Within PBEsol, the band of the Si-O stretch of OH bonded to Si (mixed with the motion of the slab's own bonds; 4 modes per cell) at the reacting site after the step In-O-H* + HfCl4 → In-O-HfCl3* + HCl (earlier: InMe3 binds at O-H and loses Me as CH4, then H2O replaces the grafted group's Me with OH, releasing CH4 (twice)) on α-cristobalite SiO2(101) surface with 4.9 single silanol groups per nm² (1.6 nm² cell) (remark: not checked against measurements; another conformer than in r2SCAN+rVV10; the product may have lower forms; rough, from few k-points) is found to have a per-cell infrared absorption intensity summed over x and y in the surface plane of 270 km/mol.
The band of the C-H stretch of CH3 bonded to N (the 2nd highest in wavenumber of 3 such; one mode per cell) at the reacting site after the step N-H* + HfCp(NMe2)3 → N-Hf(C5H5)(NMe2)2* + HNMe2 on β-Si3N4(0001) with 6.0 NH2 and 6.0 NH per nm² (1.5 nm² cell) was studied in PBEsol (remark: not checked against measurements; the product may have lower forms), where its IR band intensity per simulation cell (electric field along the surface normal) equals 0.8 km/mol.
Within rev-vdW-DF2, the band of the antisymmetric Ge-H stretch of GeH3 bonded to Si (2 modes per cell) at the reacting site after the step Ge2H6(g) → GeH3* + GeH3* (at two top atoms that face each other across a trough (bare Si and bare Si)) on otherwise hydrogen-terminated Si(110) surface (1.3 nm² cell) (remark: not checked against measurements; the product may have lower forms) is found to have an IR band intensity per simulation cell (electric field along the surface normal) of 2.8 km/mol.
Within rev-vdW-DF2, the band of the Hf-O stretch of OH bonded to Hf and Zn (one mode per cell) at the reacting site after the step O-H* + ZnEt2 → O-ZnEt* + C2H6 on (-111) facet of monoclinic HfO2 hydroxylated to 2.3 terminal and 2.3 bridging OH sites per nm² (1.3 nm² cell) (remark: not checked against measurements; the product may have lower forms) is found to have an IR band intensity per simulation cell (electric field along the surface normal) of 19 km/mol.
The band of the antisymmetric deformation of CH3 bonded to Si (mixed with the umbrella of CH3 bonded to N; antisymmetric deformation of CH3 bonded to N; 5 modes per cell) at the reacting site after the step SiMe2(NMe2)2 → SiMe2(NMe2)* + NMe2* on bare α-Al2O3(0001) (1.4 nm² cell) was studied in r2SCAN+rVV10 (remark: not checked against measurements; other bonds also changed, which the equation doesn't show; the product may have lower forms), where its IR band intensity per simulation cell (electric field along the surface normal) equals 1.9 km/mol.
The band of the C-O stretch of O bonded to C and two Mo (the higher in wavenumber of 2 such; one mode per cell) at the reacting site after the step W(CO)6 → W(CO)5* + CO* on Mo(110) (clean) (1.1 nm² cell) was studied in r2SCAN+rVV10 (remark: not checked against measurements; the product may have lower forms), where its IR band intensity per simulation cell (electric field along the surface normal) equals 15 km/mol.
The band of the twist of SiH2 bonded to two O (mixed with the torsion of OH bonded to Si; one mode per cell) at the reacting site after the step O-SiH2(NEt2)* + H2O → O-SiH2(OH)* + HNEt2 (earlier: SiH2(NEt2)2 binds at O-H and loses NEt2 as HNEt2) on amorphous InGaZnO4 with 6.9 OH per nm² (1.2 nm² cell) was studied in PBEsol (remark: not checked against measurements; one small patch, and a learned potential made the glass; the product may have lower forms; rough, from few k-points), where its per-cell infrared absorption intensity summed over x and y in the surface plane equals 9.5 km/mol.
The band of the up-and-down vibration of H bonded to three Ru (2 modes per cell) at the reacting site after the step H2 → H* + H* (H2 dissociates at a bond to H) on bare Ru(0001) (1.0 nm² cell) was studied in PBEsol (remark: not checked against measurements; the product may have lower forms), where its IR band intensity per simulation cell (electric field along the surface normal) equals 0.2 km/mol.